Simulation summary

Calculations on tetragonal NdBi<sub>2</sub>O<sub>4</sub>Cl (P4/mmm) with r2SCAN yield an ε(0) of 30. With r²SCAN and HSE06, we obtain for cubic NiAlCr<sub>4</sub>S<sub>8</sub> (F-43m) an ε<sub>∞</sub> of 8.55, an ionic dielectric constant ε<sub>ion</sub> of 2.12, an index of refraction of 2.92, a double refraction of 0.000, a sub-bandgap reflectance of 0.240 and an electronic polarizability of 41.3 Å³ per formula unit. With r²SCAN with spin–orbit coupling, we obtain for negative charge carriers (e⁻) in monoclinic ZnSnSbP (Cc) (remark: The undoped crystal's own electrons and holes change the coefficient by 10 μV/K or more up to 10¹⁸ per cm³ at 900 K, and the second set's often at heavier doping and lower temperature too. Those values hang on the gap, and on giving electrons and holes the same relaxation time. r2SCAN usually makes a gap too narrow. HSE06 gives these bands a gap of 0.91 eV) a thermoelectric power at 300 K and a carrier density of 1e+18 cm⁻³ of -282 uV/K, a thermoelectric power at 300 K and a carrier density of 1e+19 cm⁻³ of -153 uV/K, a thermoelectric power at 300 K and a carrier density of 1e+20 cm⁻³ of -82 uV/K and a thermoelectric power at 300 K and a carrier density of 1e+21 cm⁻³ of -41 uV/K. Calculations on orthorhombic Cs<sub>5</sub>Nb<sub>2</sub>S<sub>4</sub>Cl<sub>9</sub> (Immm) with r²SCAN+rVV10 yield an rms vibrational amplitude of Cs in the a direction at 298 K of 0.173 angstrom, a root-mean-square displacement of cesium atoms along b at 298 K of 0.149 angstrom, a root-mean-square displacement of cesium along the c axis at 298 K of 0.152 angstrom, an rms vibrational amplitude of Nb in the a direction at 298 K of 0.112 angstrom, a root-mean-square displacement of niobium atoms along b at 298 K of 0.132 angstrom and a root-mean-square displacement of niobium along the c axis at 298 K of 0.108 angstrom.